crystal; space group; method; remark; energy of mixing from WSi2 and MoSi2 in the I4/mmm structure [meV/atom]
ordered Mo0.5W0.5Si2; Cmmm, no. 65; r2SCAN; doubtful: it includes the strain energy of another functional's geometry; -1.774